Computed values

Task: estimate the PBEsol on r2SCAN+rVV10 geometries result for an m-Hf0.5Zr0.5O2 (101) slab in vacuum (P21/c, 5 cation layers) (layered order with Hf and Zr each on every other plane, no surface passivation) (remark: not checked against measurements).
Answer: E_surf (mean of both faces) 1.67 J m-2, relative energy with the bulk monoclinic (P21/c) phase set to zero 856.0 meV per cation and magnitude of the vacuum potential step across the slab 0.65 eV

Task: estimate the r2SCAN on r2SCAN+rVV10 geometries result for a substrate-free ZrO2 film 6 cation layers thick, cut parallel to the (001) plane of the tetragonal P42/nmc crystal (indexed with a = 3.6 Å, b = 3.6 Å, c = 5.2 Å, clean slab biaxially strained by -1.5%) (remark: not checked against measurements).
Answer: E_surf (mean of both faces, relative to the equally strained crystal) 1.35 J m-2, energy with respect to strain-free monoclinic bulk (P21/c) 468.4 meV per cation, energy of the equally strained parent crystal relative to the unstrained bulk monoclinic (P21/c) phase 115.0 meV per cation and magnitude of the vacuum potential step across the slab 0.00 eV

Task: estimate the one-shot HSE06 on r2SCAN+rVV10 orbitals and geometries result for a slab model of the orthorhombic Pca21 HfO2 (010) surface (free-standing, 6 cation layers) (polar c axis, coverage of 1 HF per 26 Å² on each face) (remark: not checked against measurements).
Answer: E_surf (mean of both faces, relative to the crystal and free HF at 0 K) 0.53 J m-2, E − E_ref (ref.: bulk monoclinic P21/c with isolated HF at 0 K) 215.7 meV per cation, E_rel of the parent crystal (reference: bulk monoclinic P21/c) 71.9 meV per cation and adsorption energy per HF relative to the bare film (negative if favorable) -2.314 eV